| Crystal | Space group | Functional | Remark | E_form [eV atom⁻¹] |
|---|---|---|---|---|
| Pt5Ag3 | Amm2 | vdW-DF-cx | doubtful: it includes the strain energy of another functional's geometry | 0.00 |